| formula | system | functional | remark | result |
|---|---|---|---|---|
| amorphous form of InGaZnO₄ | Zn atom (bonded to 4 O; 2.56 Å from the defect) at interstitial H (charge +1; as a hydroxyl; nearest metals Zn at 2.3 Å, Zn at 2.6 Å, Zn at 2.6 Å, Zn at 2.7 Å and Ga at 2.8 Å) | r2SCAN | such values missed their lab check; a learned potential made the glass | ⁶⁷Zn quadrupole coupling constant (C_Q) 26.9 MHz; quadrupole asymmetry parameter η 0.19 |
| a-InZnO (In:Zn = 1:2) | Zn atom (bonded to 4 O; 2.72 Å from the defect) at interstitial H (charge +1; as a hydroxyl; nearest metals Zn at 2.4 Å, Zn at 2.6 Å, Zn at 2.6 Å, Zn at 2.6 Å and Zn at 2.7 Å) | r2SCAN | such values missed their lab check; a learned potential made the glass; the structure isn't a minimum in HSE06 | ⁶⁷Zn quadrupole coupling constant (C_Q) -19.3 MHz; quadrupole asymmetry parameter η 0.39 |
| a-InZnO (In:Zn = 1:3) | Zn atom (bonded to 4 O; 3.74 Å from the defect) at an O vacancy (charge 0; the missing O was bonded to 2 In and 2 Zn; nearest metals Zn at 1.5 Å, In at 1.9 Å, In at 2.4 Å, Zn at 2.6 Å and Zn at 3.0 Å) | r2SCAN | such values missed their lab check; a learned potential made the glass; it may ionize in a larger cell; includes a lasting rearrangement of the glass | ⁶⁷Zn quadrupole coupling constant (C_Q) -25.3 MHz; quadrupole asymmetry parameter η 0.44 |
| a-InZnO (In:Zn = 1:5) | Zn atom (bonded to 4 O; 3.99 Å from the defect) (the lower in coupling of 2 such) at interstitial H (charge -1; as H on metal; nearest metals Zn at 1.6 Å, Zn at 1.7 Å, Zn at 2.7 Å, Zn at 2.7 Å and Zn at 2.8 Å) | LAK on r2SCAN geometries | such values missed their lab check; a learned potential made the glass; usually not the lowest form at this charge | ⁶⁷Zn quadrupole coupling constant (C_Q) 20.7 MHz |
| amorphous indium gallium zinc oxide with an atomic ratio of In:Ga:Zn = 1:1:4 | Zn atom (bonded to 3 O and 1 H; to 4 O without the defect; 1.71 Å from the defect) at an O vacancy holding two H (charge 0; as two H on metals; the missing O was bonded to 1 Ga and 2 Zn; nearest metals Zn at 1.8 Å, Zn at 1.9 Å, Ga at 2.4 Å, Zn at 3.3 Å and Ga at 3.3 Å) | LAK on r2SCAN geometries | such values missed their lab check; a learned potential made the glass | ⁶⁷Zn quadrupole coupling constant (C_Q) -19.6 MHz |
| amorphous indium gallium zinc oxide with an atomic ratio of In:Ga:Zn = 1:1:2 | Zn atom (bonded to 4 O; 2.31 Å from the defect) at an O vacancy holding two H (charge +2; as one H on metal and a hydroxyl; the missing O was bonded to 3 In and 1 Zn; nearest metals Zn at 1.9 Å, In at 2.0 Å, In at 2.3 Å, In at 2.9 Å and Zn at 3.7 Å) | LAK on r2SCAN geometries | such values missed their lab check; a learned potential made the glass | ⁶⁷Zn quadrupole coupling constant (C_Q) -16.6 MHz |